Simulation summary

At the r²SCAN level, a (110)-oriented InSb surface (9.4 Å thick film) shows an electron affinity (EA) of 3.84 eV. Measurements on it find an electron affinity of 4.59 eV (single crystal, (110) face, photoelectric threshold minus gap).
According to PET-OMAD-S (machine-learned potential), a (010)-oriented HfWO4 surface (Cmmm) (3.5 Å thick film) has a surface energy σ of 1.28 J/m^2.
According to PW91, a (010)-oriented BeNi3Al2 surface (Cmmm) (6.0 Å thick film) has an average DOS within approximately ±0.2 eV of the Fermi level of 0.480 states/eV per atom.
At the GGA-PBEsol level, LiCuS2 (Pnnm) shows a theoretical band gap of 0.35 eV.
According to HSE, a neutral As vacancy in CaMgAsBr (Pmm2) (32-atom cell) has a theoretical ε(lowest unoccupied) − ε(highest occupied) of 0.773 eV, a cell spin magnetic moment of 1 μB and a maximum spin magnetic moment on a single atom of 0.056 μB.
At the r²SCAN level, a (110)-oriented RhCo4 surface (I4/m) (4.0 Å thick film) shows a total magnetic moment per atom of 1.78 μB per atom.
According to PET-OMat-S (machine-learned potential), a neutral C vacancy defect (next to 2 Hf and 4 Ta) in HfTa4C5 (C2/m) (30-atom host supercell, chemical potentials taken from the elemental phases) has a formation enthalpy of 0.59 eV.
According to GGA-PBEsol, a neutral La vacancy defect in LaPd5 (P6/mmm) (Pd-rich limit, 36-atom supercell) (remark: doubtful) has a formation enthalpy of 2.81 eV.